Calculated properties

| Crystal | Space group | Method | Remark | Result | expt. |
|---|---|---|---|---|---|
| GdScO3 | P21/m | hybrid DFT (HSE06) | - | computed bandgap energy 5.3 eV | - |
| boron subphosphide | R-3m | WC | doubtful: it includes the strain energy of another functional's geometry | ΔHf -0.3 eV atom⁻¹ | formation enthalpy -129.7 kJ/mol (298 K, from white phosphorus; uncertainty up to 25 kcal/mol; assumed Debye temperature used, vapour equilibrium) |